First-principles data

Compound  Space group  Case  Method  Remark  Result
CaTi2O4  Cmcm  Mo replacing Ti, substitution level 1/12  r2SCAN+rVV10  doubtful: it includes the strain energy of another functional's geometry  substitution energy E_sub 3.5 eV
NaTl2CrCl6  P-3m1  -  HSE12s  -  magnetic moment 0.3 Bohr magnetons per atom
HoRh2B2C  I4/mmm  (100) facet, slab thickness = 3.7 Å  PBEsol  not the ground state  surface energy γ 2.0 J m-2
Nb5WC2N4  Imm2  neutral N vacancy (next to 6 Nb), 24 atoms/cell  r2SCAN  -  N(E) within ~0.4 eV of E_F 0.272 states/eV per atom
Cd2ZnSSe2  Cmc21  Cu replacing Zn, substitution level 1/6  r2SCAN+D3(BJ)  -  calculated largest energy gap near the Fermi level 1.143 eV; calculated ε(lowest unoccupied) − ε(highest occupied) 0.000 eV
Y4CoPd  C2/c  -  PBEsol  -  N(E) within ~0.4 eV of E_F 1.129 states/eV per atom
CaMgFe6O10  Amm2  -  PBEsol  doubtful  formation energy per atom -1.6 eV/atom
NbRhAu  I4mm  (110) facet, slab thickness = 7.1 Å  PBEsol  -  surface energy γ 1.8 J m-2
tetragonal scheelite BiVO4  I41/a  Ni substituting for V, 1 in 4  HSE06  doubtful: the cells may differ in a second way, such as a distortion that only some of them made, so their differences needn't come from the stated change  calculated largest energy gap near the Fermi level 0.738 eV; calculated ε(lowest unoccupied) − ε(highest occupied) 0.000 eV
Co3PtNi2  -  (100) slab, film thickness ~11 Å, plane indexed on the ordered lattice, Cu replacing the outermost Ni atoms  r2SCAN  -  work function 4.4 eV
B3N2As  P3m1  neutral N vacancy (site 3 of 4), 48 atoms/cell  r2SCAN  -  average displacement of first-nearest-neighbor atoms away from the defect site 0.348 angstrom; maximum host-atom displacement 0.529 angstrom
Y2Mn3FeSi4  P-4m2  Ni replacing Fe, substitution level 1/4  r2SCAN  -  a-axis length 3.881 angstrom; unit-cell parameter c 10.39 angstrom; doped-site bond distance d_avg, averaged over the 4 nearest neighbours 2.346 angstrom; atomic volume change ΔΩ/Ω_0 0.110 %
Ni5Cu3Au  Imm2  -  EAM (force field)  -  transverse elastic wave velocity in the polycrystal 2.351 km s⁻¹; elastic-constant Debye temperature T_D 344.1 K
Rb2ZrBr5Cl  I4mm  -  HSE06  -  formation energy per atom -1.9 eV/atom
Li2AgInCl6  R3  Pb replacing In, substitution level 1/4  r2SCAN+rVV10  doubtful: it includes the strain energy of another functional's geometry  substitution energy E_sub 1.7 eV
Ca2Pd2Au3  C2/m  (001) surface, 12.8 Å film  HISS  -  calculated band gap E_g 0.0 eV
MnFeNi6  P4/mmm  -  MEAM (force field)  -  K_0 180 GPa
BaPdAg2Ga4  R-3m  Li replacing Pd, substitution level 1/4  r2SCAN  -  substitution energy E_sub 0.5 eV
AuSn3Sb  P21/c  (001) facet, slab thickness = 11.9 Å  PBEsol+D3(BJ)  doubtful  N(E) within ~0.2 eV of E_F 0.486 states/eV per atom
Ir3Ge  I4/mcm  -  r2SCAN+SOC  -  calculated band gap E_g 0.0 eV
MnFe3Co  I4mm  neutral Fe vacancy (next to 4 Fe and 4 Mn), 25-atom cell, from the pure elements  r2SCAN  doubtful: it includes the strain energy of another functional's geometry  E_f 1.7 eV
CaAuIn2  Cmcm  Sr replacing Ca, substitution level 1/8  r2SCAN  -  N(E) within ~0.4 eV of E_F 0.307 states/eV per atom
Bi2Te3-type diindium tritelluride  R-3m  Ti replacing In, substitution level 1/14  PET-OMAD-S (machine-learned potential)  doubtful: it includes the strain energy of another functional's geometry  substitution energy E_sub -1.0 eV
Au3Ag4In2  C2/m  (100) surface, 8.8 Å film  HSEsol+SOC  -  work function 4.3 eV
hcp aluminum  P63/mmc  Ga substitutional, substitution level 1/48  r2SCAN-L  doubtful: it includes the strain energy of another functional's geometry  substitution energy E_sub 0.3 eV
GdInO3  Pnma  -  HSE06  -  calculated band gap E_g 4.2 eV
La5NS4  R-3m  (010) facet, slab thickness = 7.9 Å  r2SCAN  -  N(E) within ~0.2 eV of E_F 0.634 states/eV per atom
MgAg2SnSe4  I-42m  Si substituting for Sn, 1 in 4  HSE06  -  calculated largest energy gap near the Fermi level 1.177 eV; calculated ε(lowest unoccupied) − ε(highest occupied) 1.177 eV
BaPdO3  C2/m  (010) facet, slab thickness = 11.3 Å  r2SCAN  -  surface energy γ 0.8 J m-2
CuInSn  -  (101) slab, thickness ≈ 11 Å, indexed as {111} in the underlying cubic cell, Bi substituted for the outermost In  PBEsol  -  mean nearest-neighbour distance 2.722 angstrom; thickness between the outermost atoms 9.391 angstrom; distance from a substituted site to the nearest host atom in the film 2.793 angstrom
Pd2CuAl  I4/mmm  (100) surface, 6.0 Å film  HSE06  -  work function 4.5 eV
ZrPt4Au4  I4/mmm  -  MACE-MPA-0 (machine-learned potential)  -  volume 17 Å3/atom